Simulation summary

Formula & Symmetry & Case & Functional & Remark & Result \\
\hline
Ti2AlC & P63/mmc & tungsten diffusing by the vacancy mechanism, W substituting for Al together with an Al vacancy as the initial state, whose lowest-energy solute-vacancy complex places W on an Ti site & r²SCAN & - & Bader charge of W (in the lowest state) 0.07 e; magnetic moment of W (in the lowest state) 0.03 μB; relaxation volume (in the lowest state) -1.9 Å³; shortest W-C distance (in the lowest state) 2.10 Å \\
hydroxylated monoclinic HfO2(-111), with 2.3 terminal OH and 2.3 bridging OH per nm² & - & W atom (in Cl5W; bonded to 5 Cl, and to O of the surface) of reacted WCl6 (split into Cl5W (on Hf and O) and Cl (on Hf)), coverage 0.76 per nm² & r2SCAN on r2SCAN+rVV10 geometries & other products may be lower; less sure, as electrons probably drifted into a level that the hole pulls down & Bader charge of W (with the core hole, counting its charge) 2.24 e; adsorbate's gain of Bader electrons with the core hole (which overstates the charge transfer) 0.49 \\